DFT results

r2SCAN meta-GGA gives VFeSb (P63/mmc, No. 194) a calculated bandgap energy of 0.00 eV.

HSE12s predicts that BaZn3Ga (I4mm, No. 107) has a calculated bandgap energy of 0.00 eV.

HSE06 hybrid DFT gives Ti2PdN (R-3m, No. 166) a calculated bandgap energy of 0.00 eV.

HISS gives Mn3Re3Cd2Ge4 (Cmmm) a calculated bandgap energy of 0.00 eV.

HSEsol predicts that Ba3Ga2Ge2(010) (Immm, No. 71) (7.5 Å thick film) has a calculated bandgap energy of 0.00 eV.

B1WC predicts that Ba3Sc4O9 (R-3m) has a calculated bandgap energy of 4.83 eV.

r²SCAN+D3(BJ) predicts that the (11-20) surface of KMg2Cd2As3 (R-3m) (11.0 Å film) has a calculated bandgap energy of 1.02 eV.

DFT (PBEsol) predicts that Cd6S5Te(100) (C2, No. 5) (18.9 Å thick film) has a calculated bandgap energy of 1.10 eV.